{"compound": "BaGe4Ir4Sr", "space_group": "Cmmm", "method": "PBEsol", "minimum optical phonon frequency ω_min at the Γ point (imaginary modes negative) [cm⁻¹]": 77.14}
{"compound": "Cu3Au-type HfPt3", "method": "MACE-MPA-0 (machine-learned potential)", "minimum optical phonon frequency ω_min at the Γ point (imaginary modes negative) [cm⁻¹]": 121.7}
{"compound": "SrPtZn", "space_group": "P-6m2", "method": "vdW-DF-C09", "minimum optical phonon frequency ω_min at the Γ point (imaginary modes negative) [cm⁻¹]": 95.61}
{"compound": "F6FeLa", "space_group": "Fm-3m", "system": "biaxial ε_∥ = -0.8%, (110) plane", "method": "HSE06", "minimum optical phonon frequency ω_min at the Γ point (imaginary modes negative) [cm⁻¹]": -34.11}